First-principles data

otherwise Cl-covered Si(001)-2×1, reaction Si(SiH3)4(g) → Si(SiH3)3* + SiH3* (dissociative adsorption) at the two atoms of one dimer (bare Si and bare Si), 2.36 nm² cell / rev-vdW-DF2//r2SCAN+rVV10 (remark: r2SCAN+rVV10 missed its lab check on barriers) / activation barrier (from the adsorbed state) 1.12 eV / transition-state energy (relative to the separated reactants) -0.08 eV / reverse barrier 1.83 eV / overall barrier (largest rise from any state to a later one) 1.12 eV
a-SiO2 surface with OH coverage of 4.1 nm⁻², etch step (*O)2SiF2 + PF5(g) → (*O)SiF3 + *OPF4 (PF5 breaking the Si-O back bond; once the site has reacted with 1 HF), at the Si that starts bonded to F at 1.57, F at 1.58, O at 1.59 and O at 1.61 Å, whose 1.59 Å bond breaks, 1.45 nm² cell / HSE06-D3(BJ)//r2SCAN+rVV10 (remark: r2SCAN+rVV10 missed its lab check on barriers; one patch of a glass that a learned potential made; one site of one small amorphous model; the surface is metastable, as it has a lower form) / activation barrier (from the adsorbed state) 1.44 eV / transition-state energy (relative to the separated reactants) 0.91 eV / reverse barrier 1.48 eV / overall barrier (largest rise from any state to a later one) 1.44 eV
Si0.5Ge0.5(100)-(2×1), with one H on each dimer atom, reaction Si-H* + Ti(OiPr)4 → Si-Ti(OiPr)3* + iPrOH (ligand exchange on a hydrogen-ended surface), 1.22 nm² cell / RPBE//r2SCAN+rVV10 (remark: not checked against measurements; crowded by its periodic images; one random arrangement of the alloy) / activation barrier (from the adsorbed state) 1.23 eV / transition-state energy (relative to the separated reactants) 1.76 eV / reverse barrier (from the adsorbed products) 0.03 eV
clean (110) face of SnO2 in the tetragonal rutile structure, etch step Cl2(g) → Cl (on 1 O) + Cl (on 1 Sn) (Cl2 breaking its Cl-Cl bond), 1.29 nm² cell / r2SCAN+rVV10 (remark: not checked against measurements; sensitive to the slab's thickness) / activation barrier (from the adsorbed state) 0.11 eV / transition-state energy (relative to the separated reactants) -0.77 eV / reverse barrier 0.68 eV
bare (100) face of TiN, reaction AlHMe2 → AlMe2* + H* (AlHMe2 = hydridodimethylaluminium), 1.16 nm² cell / RPBE//r2SCAN+rVV10 (remark: r2SCAN+rVV10 missed its lab check on barriers) / activation barrier (from the adsorbed state) 1.81 eV / transition-state energy (relative to the separated reactants) 0.65 eV
Ge(110), with one H on each top Ge atom, etch step (*Ge)(*GeH)2GeH + HF(g) + H2O(g) → (*Ge)(*GeH)2GeF + H2(g) + H2O(g) (HF replacing H, with H2O as the proton's relay), 1.36 nm² cell / HSE06-D3(BJ)//r2SCAN+rVV10 with a ωB97M-V cluster correction (remark: r2SCAN+rVV10 missed its lab check on barriers) / activation barrier (from the adsorbed state) 1.83 eV / transition-state energy (relative to the separated reactants) 1.21 eV / reverse barrier (from the adsorbed products) 1.86 eV
clean Ru(10-10) slab, etch step O3(g) → O (on 2 Ru) + O2 (on 2 Ru) (O3 breaking its O-O bond), 0.92 nm² cell / r2SCAN+rVV10 (remark: not checked against measurements; no saddle was found; r2SCAN+rVV10's magnetism here may be an artefact) / activation barrier (from the start of the path) 0.00 eV
(0001) surface of β-Si3N4 covered by 6.0 NH2 and 6.0 NH per nm², reaction N-H* + Ta(NMe2)5 → N-Ta(NMe2)4* + HNMe2 (first ligand exchange), 1.50 nm² cell / ωB97M-V//r2SCAN+rVV10 (remark: r2SCAN+rVV10 missed its lab check on barriers) / activation barrier (from the adsorbed state) 1.59 eV / transition-state energy (relative to the separated reactants) 0.79 eV / reverse barrier (from the adsorbed products) 0.63 eV
Cu(111) (clean surface), reaction RuCp2 → Ru(C5H5)* + C5H5* (RuCp2 = bis(cyclopentadienyl)ruthenium), 0.88 nm² cell / RPBE//r2SCAN+rVV10 (remark: r2SCAN+rVV10 missed its lab check on barriers; the saddle may be that of another motion) / activation barrier (from the adsorbed state) 3.15 eV / transition-state energy (relative to the separated reactants) 3.59 eV
amorphous TiO2 with 4.1 OH per nm², reaction BuPO3H2 → O2P(OH)Bu* + H* (by O-H scission; BuPO3H2 = butylphosphonic acid), 1.46 nm² cell / rev-vdW-DF2//r2SCAN+rVV10 (remark: r2SCAN+rVV10 missed its lab check on barriers; one patch of a glass that a learned potential made) / activation barrier (from the adsorbed state) 0.36 eV / transition-state energy (relative to the separated reactants) -1.60 eV
m-HfO2(-111) surface with mixed hydroxylation, 2.3 bridging and 2.3 terminal OH per nm², reaction OH* + aniline → NHPh* + H2O (surface group's replacement), 1.31 nm² cell / ωB97M-V//r2SCAN+rVV10 (remark: not checked against measurements; a higher saddle may lie on the way; the barrier may be largely the molecule's release from another site) / activation barrier (from the adsorbed state) 1.17 eV / transition-state energy (relative to the separated reactants) -0.50 eV / reverse barrier (from the adsorbed products) 0.46 eV / overall barrier (largest rise from any state to a later one, desorption included) 1.83 eV
AlN(10-10) with OH on every surface Al and H on every surface N, one per atom, reaction O-H* + HfCl4 → O-HfCl3* + HCl (first ligand exchange), 0.93 nm² cell / ωB97M-V//r2SCAN+rVV10 (remark: r2SCAN+rVV10 missed its lab check on barriers; a lower path may exist) / activation barrier (from the adsorbed state) 1.46 eV / transition-state energy (relative to the separated reactants) -1.14 eV
unmodified α-Al2O3(0001) surface, etch step (*F)2(*O)3AlF → the surface without it + AlF3(g) (AlF3 leaving; once the site has reacted with 3 HF), 1.37 nm² cell / HSE06-D3(BJ)//r2SCAN+rVV10 (remark: not checked against measurements; it's only for a move to another site; the saddle may be that of another motion) / activation barrier 3.78 eV
a-Ta2O5 with a surface OH coverage of 4.7 per nm², reaction C5H13O3Si* + H2O → C5H14O3Si + OH* at a full inhibitor layer of trimethoxy(propyl)silane (bound by Si(nPr)(OMe)3 + H* → SiC5H13O2* + CH4O; 1.6 per nm²), 1.27 nm² cell / HSE06-D3(BJ)//r2SCAN+rVV10 (remark: r2SCAN+rVV10 missed its lab check on layers' densities and losses; one patch of a glass that a learned potential made; the slab has a lower form) / activation barrier (from the adsorbed state) 1.19 eV / transition-state energy (relative to the separated reactants) 0.68 eV / reaction energy (from the separated reactants to the adsorbed products) 0.02 eV / reaction energy (from the separated reactants to the separated products) 1.74 eV / desorption energy of the gaseous product 1.71 eV
W(110) (clean surface), reaction SiMe2(nOct)(NMe2) → SiC11H26N* + CH3* (SiMe2(nOct)(NMe2) = (dimethylamino)dimethyl(octyl)silane), 1.48 nm² cell / rev-vdW-DF2//r2SCAN+rVV10 (remark: r2SCAN+rVV10 missed its lab check on barriers; crowded by its periodic images) / activation barrier (from the adsorbed state) 0.64 eV / transition-state energy (relative to the separated reactants) -1.26 eV
4H-SiC(000-1), otherwise H-terminated, reaction CH3* → CH2* + H* (decomposition of an adsorbed fragment; the group's H moves to a surface C atom that is two bonds from its site) at two neighbouring top atoms (C-CH3 and bare C), 0.98 nm² cell / rev-vdW-DF2//r2SCAN+rVV10 (remark: r2SCAN+rVV10 missed its lab check on barriers) / activation barrier 1.21 eV / reverse barrier 1.35 eV
otherwise clean (11-20)-oriented GaN surface, reaction H2(g) + Cl* → H* + HCl(g) (exchange with a surface group; the molecule's H atom bonds to the surface group's Cl atom, and the rest of the molecule stays on the surface) at a surface Ga atom, a neighbouring N bears H, 1.14 nm² cell / ωB97M-V//r2SCAN+rVV10 (remark: not checked against measurements; the saddle covers only part of the step) / activation barrier (from the adsorbed state) 1.31 eV / transition-state energy (relative to the separated reactants) 1.10 eV / reverse barrier (from an intermediate) 0.87 eV / overall barrier (largest rise from any state to a later one, desorption included) 1.37 eV
otherwise hydrogen-covered GaN(0001) surface, reaction CH3* + H* → CH4(g) (recombinative desorption) at two neighbouring top atoms (Al-CH3 and Ga-H), H on three top atoms in four, 1.05 nm² cell / rev-vdW-DF2//r2SCAN+rVV10 (remark: r2SCAN+rVV10 missed its lab check on barriers) / activation barrier 2.03 eV
(11-20) facet of α-AlF3, ligand transfer F* + Sn(acac)2 → acac* + SnF(acac), which hands acac to a top Al atom (originally bonded to 5 F), 1.39 nm² cell / RPBE//r2SCAN+rVV10 (remark: r2SCAN+rVV10 missed its lab check on barriers; a higher saddle may lie on the way; a lower path may exist; the saddle may be that of another motion) / activation barrier (from the adsorbed state) 0.77 eV / transition-state energy (relative to the separated reactants) 0.61 eV / reverse barrier (from an intermediate) 0.70 eV
amorphous Si2N2O surface terminated with 1.7 NH2, 3.4 OH and 3.4 NH groups per nm², reaction N-H* + SiHCl3 → N-SiHCl2* + HCl, 1.18 nm² cell / optB88-vdW//r2SCAN+rVV10 (remark: r2SCAN+rVV10 missed its lab check on barriers; includes a surface proton's move; its edge-sharing tetrahedra may be unusually reactive; one patch of a glass that a learned potential made; the slab has a lower form) / activation barrier (from the adsorbed state) 0.50 eV
clean Pt(111) slab, etch step NF3(g) → F (on 1 Pt) + NF2 (on 1 Pt) (NF3 breaking its N-F bond), 1.07 nm² cell / rev-vdW-DF2//r2SCAN+rVV10 (remark: not checked against measurements; its electronic state is in doubt) / activation barrier (from the adsorbed state) 0.19 eV / transition-state energy (relative to the separated reactants) 0.06 eV / reverse barrier 1.33 eV / overall barrier (largest rise from any state to a later one) 0.19 eV
clean Si(001)-2×1, with one P atom just under the site, reaction SiH4(g) → SiH3* + H* (dissociative adsorption) at the two atoms of one dimer (bare Si and bare Si), 2.36 nm² cell / rev-vdW-DF2//r2SCAN+rVV10 (remark: r2SCAN+rVV10 missed its lab check on barriers) / activation barrier (from the adsorbed state) 0.32 eV / transition-state energy (relative to the separated reactants) 0.03 eV / reverse barrier 2.07 eV / overall barrier (largest rise from any state to a later one) 0.32 eV
clean (110)-oriented GaAs surface, reaction SiH4(g) → SiH3* + H* (dissociative adsorption; SiH3 goes to the As atom and H to the Ga atom) at two bonded surface atoms (bare Ga and bare As), 1.35 nm² cell / rev-vdW-DF2//r2SCAN+rVV10 (remark: r2SCAN+rVV10 missed its lab check on barriers; a lower path may exist) / activation barrier (from the adsorbed state) 1.22 eV / transition-state energy (relative to the separated reactants) 0.93 eV / reverse barrier 1.43 eV / overall barrier (largest rise from any state to a later one) 1.22 eV